{"formula": "CH2CCH* on Hf/N-terminated HfN(100)", "xc": "rev-vdW-DF2", "shortest C–Hf bond length between adsorbate and surface [angstrom]": 2.37, "longest C–H bond in the adsorbed species [angstrom]": 1.10, "maximum C–C bond distance in the adsorbate [angstrom]": 1.36}
{"formula": "AlEt3 adsorbed on bare monoclinic HfO2(001)", "case": "coverage 0.95 per nm², intact", "xc": "r²SCAN+rVV10", "remark": "the surface is metastable, as it has a lower form; at best metastable, as a reacted form is lower in r2SCAN+rVV10", "shortest bond from adsorbate C to surface Hf [angstrom]": 2.48, "shortest bond from adsorbate H to surface Hf [angstrom]": 2.32, "shortest bond from adsorbate Al to surface O [angstrom]": 1.79, "largest Δd(Al-C) on adsorption [angstrom]": 0.146, "largest Δd(C-H) on adsorption [angstrom]": 0.024}